DFT results

## CsFeO2 [Pbcm, #57]
r2SCAN+U results
volume: 18.8 Å³/atom

## IrO6Ru2 [Pnnm, #58]
r2SCAN results
magnetic moment: 0.00 μB/atom

## BeFe14Th3 [P-62m, #189]
r2SCAN results
shear modulus: 56 GPa
Young's modulus: 146 GPa

## OV [P63/mmc, #194]
r2SCAN+U results
computed least direct gap: 2.54 eV